Calculated properties

Formula & Space group & System & Functional & Remark & Result \\
\hline
4H-SiC & P63mc & F on C's site next to Sc on Si's site, 4H polytype, charge +1, spin 1/2, on the hexagonal site of C and the quasi-cubic site of Si, about Cs symmetry, nucleus: Sc with 4 C at 2.08 to 2.94 Å and 1 F at 2.12 Å, part of the defect, 3.0 Å from the atom with the most spin & r2SCAN on HSE06 geometries & transition-metal guests' couplings missed their lab check & isotropic ⁴⁵Sc hyperfine coupling constant A$_{iso}$ 65.0 MHz; (A$_∥$ − a$_{iso}$)/2 for the ⁴⁵Sc nucleus 11.5 MHz \\
reaction Ir(C2H4)2(acac)* → Ir(C2H4)2* + acac* on Ir(111) precovered with 5.6 CO per nm² & - & 1.61 nm² cell, acac: acetylacetonate & optB88-vdW//rev-vdW-DF2 & the same calculation in rev-vdW-DF2 missed its lab check on clean surfaces' barriers; DFT didn't follow the whole path & E$_a$ from the adsorbed reactant 0.68 eV; apparent activation energy relative to the gas-phase reactant -1.01 eV \\
amorphous Ga-Zn oxide (Ga:Zn = 5:1) & - & Ga atom (bonded to 4 O; 3.05 Å from the defect) at two interstitial H from a split H2 (charge 0; as one H on metal and a hydroxyl; the metals nearest to either H are Ga at 1.6 Å, Ga at 2.4 Å, Ga at 2.5 Å, Zn at 2.8 Å and Ga at 3.0 Å) & DFT-r2SCAN & not checked against measurements; a learned potential made the glass; with the core hole its sign may differ & initial-state Ga 1s core-level binding energy shift relative to the Ga average in the defect-free film -0.18 eV; initial-state Ga 1s core-level binding energy shift relative to the same atom in the defect-free structure -0.17 eV \\
m-hafnium(IV) oxide & - & N$_\text{O}$-Li$_\text{i}$ complex, charge -1, spin 1/2, on the O site with 4 Hf at a mean 2.20 Å, about C1 symmetry, nucleus: N with 1 Li at 2.04 Å and 4 Hf at 2.13 to 2.23 Å, part of the defect, 3.95 Å from the atom with the most spin & r2SCAN on HSE06 geometries & this charge is never the stable one; in a test radical the isotropic part was over 25% off the all-electron value & a$_{iso}$(¹⁴N) -0.38 MHz; ¹⁴N anisotropic hyperfine constant b (A∥ = a + 2b) 0.09 MHz \\
W monomer on Pt(100) & - & - & DFT-PBEsol & the same calculation in r2SCAN+rVV10 missed its lab check on barriers; the adatom is metastable, as it's lower once it enters or rearranges the surface; it may sink or react before it hops & activation energy for adatom hopping along the easiest direction 2.304 eV; E$_a$ for exchange with a surface atom 0.008 eV \\
substitutional Nb (Si site, 1.4 Å deep) in Si-terminated RhSi(011) (MnP prototype) & - & axes chosen so that b < a < c & BEEF-vdW on rescaled rev-vdW-DF2 geometries & the same calculation in rev-vdW-DF2 missed its lab check on pure metals; a whole plane shifted sideways, so it may depend on the slab's size; reference state: a whole plane shifted sideways, so it may depend on the slab's size & energy of the impurity at this site relative to the same kind of site 4.2 Å deep (negative means more stable here) -0.18 eV \\
gaseous Sn(SiCl3)Cl3 & - & name: trichloro(trichlorosilyl)tin & binary-encounter-Bethe (BEB) theory on Hartree-Fock orbitals with an ωB97M-V threshold & this method missed its lab check & maximum total EI cross section 22.7 Å² \\
aluminium nitride & - & Ti$_\text{Al}$-Zr$_\text{Al}$ complex, charge +1, spin 1/2, about Cs symmetry, nucleus: Al with 4 N at 1.88 to 1.93 Å, 3.0 Å from the atom with the most spin & DD-PBE0 on HSE06 geometries & - & ²⁷Al quadrupolar coupling constant 4.43 MHz; ∫(ρ↑ − ρ↓) dV over the atom's Voronoi cell 0.008 electrons \\
elemental silicon & - & Ge$_\text{Si}$-C$_\text{i}$ complex, spin state with total moment 0 μB for defect charge 0 and 1 μB for defect charge -1 & DFT-r2SCAN & such barriers missed their lab check, and real ones can be far lower & classical electron trapping barrier from configuration-coordinate potential energy curves, defect charge 0 before capture 0.00 eV \\
amorphous In-Zn mixed oxide with a molar In-to-Zn ratio of 1:5 & - & Zn atom (bonded to 4 O; 2.12 Å from the defect) at an O vacancy (charge +2; the missing O was bonded to 4 Zn; nearest metals Zn at 1.9 Å, Zn at 1.9 Å, Zn at 2.1 Å, Zn at 2.3 Å and Zn at 3.4 Å) & DFT-r2SCAN & such values missed their lab check; a learned potential made the glass; includes a lasting rearrangement of the glass & nuclear quadrupole coupling constant C_Q of ⁶⁷Zn -16.9 MHz; EFG asymmetry parameter η 0.28 \\
the reactant complex of the gas-phase oxidative addition Cu(acac) + SiH2Cl2 → CuH(SiHCl2)(acac) & - & singlet; acac: acetylacetonate & PW6B95-D3(BJ)//ωB97X-D3(BJ) & not checked against measurements & 298 K enthalpy referenced to the isolated reactants -70.7 kJ/mol \\
amorphous Ga-Zn mixed oxide with a molar Ga-to-Zn ratio of 1:2 & - & O atom (bonded to 3 Ga; 3.73 Å from the defect) at interstitial H (charge -1; as a hydroxyl; nearest metals Ga at 2.3 Å, Zn at 2.4 Å, Ga at 2.6 Å, Ga at 2.7 Å and Zn at 2.8 Å) & DFT-r2SCAN & not checked against measurements; a learned potential made the glass; it may ionize in a larger cell; metals trap two of the electrons, and in HSE06 such forms are almost never as stable as charge +1; without the cell's charged background, about 0.2 eV higher per unit of positive charge; with the core hole its sign may differ & initial-state O 1s core-level binding energy shift relative to the O average in the defect-free film 0.88 eV; initial-state O 1s core-level binding energy shift relative to the same atom in the defect-free structure 0.02 eV \\
zircon-type ZrSiO$_4$ & - & H$_\text{i}$-H$_\text{i}$ complex, charge -1, spin 1/2, about C1 symmetry, nucleus: O with 1 Si at 1.61 Å and 2 Zr at 2.18 to 2.27 Å, 2.27 Å from the atom with the most spin & DD-PBE0 on HSE06 geometries & this charge is never the stable one & ¹⁷O isotropic hyperfine coupling constant 4.27 MHz; uniaxial hyperfine constant b of the oxygen-17 nucleus (A∥ = a + 2b) -1.86 MHz; ¹⁷O quadrupole coupling constant 3.17 MHz; ∫(ρ↑ − ρ↓) dV over the atom's Voronoi cell 0.024 electrons \\
α-quartz silicon(IV) oxide & P3$_2$21 & Zr$_\text{Si}$-V$_\text{O}$ complex, total spin moment of 0 μB in the +2 charge state and 1 μB in the +1 charge state, with a metastable structure in the +2 charge state & DFT-HSE06 & one charge is never the lowest (negative U); one vibration describes it poorly; such barriers missed their lab check, and real ones can be far lower & classical activation energy for hole capture at charge +1, from the CC diagram 0.03 eV \\
WF6 adsorbed on hydroxylated α-Al2O3(0001), with 5.1 terminal OH and 5.1 bridging OH per nm² & - & coverage 0.73 per nm², reacted: WOF6 (with O from the surface, on Al) & RPBE-D3//r2SCAN+rVV10 & not checked against measurements; other products may be lower & E$_{ads}$ for reactive adsorption from the gas phase (negative if exothermic) -0.98 eV \\
bixbyite diindium trioxide & Ia-3 & F$_\text{O}$-Zn$_\text{In}$ complex, charge +1, spin 1/2, on the In site with 6 O at a mean 2.19 Å, about C1 symmetry, nucleus: In with 6 O at 2.12 to 2.39 Å, 4.78 Å from the atom with the most spin & DD-PBE0 on HSE06 geometries & - & indium-115 quadrupole coupling constant eQV_zz/h -112 MHz; ∫(ρ↑ − ρ↓) dV over the atom's Voronoi cell -0.003 electrons \\
In-Ga-Zn oxide (amorphous, 3:2:1 metal atomic ratio) & - & In atom (bonded to 6 O; 2.94 Å from the defect) at interstitial H (charge -1; as H on metal; nearest metals Ga at 1.7 Å, Zn at 1.7 Å, Ga at 2.4 Å, In at 2.9 Å and In at 2.9 Å) & LAK on r2SCAN geometries & such values missed their lab check, which had only other elements; a learned potential made the glass; usually not the lowest form at this charge & C_Q(¹¹⁵In) 187 MHz \\
ordered Hf$_{0.5}$Zr$_{0.5}$O$_2$ & Pc & La$_\text{Hf}$-Mg$_\text{Hf}$ complex, polar orthorhombic phase, Hf and Zr in alternate (001) planes, charge 0, spin 1/2, about C1 symmetry, nucleus: Zr with 7 O at 2.04 to 2.30 Å, 2.1 Å from the atom with the most spin & PBEsol on HSE06 geometries & a lower, rearranged state exists & C$_Q$(⁹¹Zr) -50.9 MHz; ∫(ρ↑ − ρ↓) dV over the atom's Voronoi cell -0.005 electrons \\
Tb-substituted polar orthorhombic Hf$_{0.5}$Zr$_{0.5}$O$_2$ with Tb on 6.25% of cation sites and 1.56% of the O sites vacant to compensate it & - & fully relaxed Hf$_{15}$Zr$_{15}$Tb$_2$O$_{63}$ supercell, one special quasi-random structure & r2SCAN+rVV10 & - & ε$_r$^S (static, mean) 23.0; static dielectric constant along the long a axis at fixed strain 20.0; κ along b (static, fixed strain) 24.2; low-frequency dielectric constant along [001], the polar axis, at constant strain 24.9 \\
initial complex of TiH$_2$Br$_2$ with AlH$_3$ on the gas-phase ligand-exchange pathway to TiH$_3$Br + AlH$_2$Br & - & multiplicity: singlet & r2SCAN-D4//ωB97X-D3(BJ) & not checked against measurements & 298 K enthalpy referenced to the isolated reactants -170.2 kJ/mol \\
W substituting for Hf near the a-HfO$_2$/a-SiO$_2$ interface & - & at a depth of 0.3 Å in amorphous HfO$_2$ from interface 2, 7-fold coordinated by O & DFT-HSE06 & one site in one model; includes a wider rearrangement of the stack; not converged with the cell's size; this method missed its lab check & trap energy E$_T$ − E$_V$ for the -1/-2 transition, with respect to the a-HfO$_2$ valence band 4.21 eV; E$_C$ − E$_t$ (-1/-2, a-HfO$_2$) 1.34 eV; trap energy E$_T$ − E$_V$ for the -1/-2 transition, with respect to the a-SiO$_2$ valence band 4.68 eV; E$_C$ − E$_t$ (-1/-2, a-SiO$_2$) 2.79 eV; trap energy E$_T$ − E$_V$ for the -2/-3 transition, with respect to the a-HfO$_2$ valence band 4.36 eV; E$_C$ − E$_t$ (-2/-3, a-HfO$_2$) 1.20 eV \\
the second intermediate in the aqueous cleavage of the Si-N bond of Si(NH2)(OH)2-NH2 (a cluster model of silicon nitride) by HF with H3PO4 & - & 3 further explicit waters, etchant at 1 mol/L, its parts already together, associative path; at this point: adduct & ωB97M-V/SMD//B3LYP-D4 & - & Wiberg bond index of the Si–N bond to the leaving group 0.46; net atomic charge of the silicon centre from intrinsic atomic orbitals 1.83 e; partial charge on the leaving nitrogen from intrinsic atomic orbital analysis -0.77 e; Si-F Wiberg bond order (new bond) 0.50 \\
wurtzite GaN alloyed with Zn and Ge at 25% and 25% of the cation sites, respectively & - & fully relaxed Ga$_{24}$Zn$_{12}$Ge$_{12}$N$_{48}$ supercell, one special quasi-random structure & DFT-PBEsol & not checked against measurements & ε$_{11}$^S (static, ⊥ c) 11.29; ε$_{33}$^S (static) 12.26 \\
reaction Si2H6* → 2 SiH3* on Co/Si-terminated CoSi(100) precovered with 2.6 acac per nm² & - & 1.56 nm² cell, acac: acetylacetonate & rev-vdW-DF2 & this method missed its lab check on clean surfaces' barriers; the barrier may be too high, as the path starts above the reactants' lowest state; the clean surface's cell may differ in width & E$_{TS}$(covered) − E$_{TS}$(clean), both relative to the gas phase 2.40 eV \\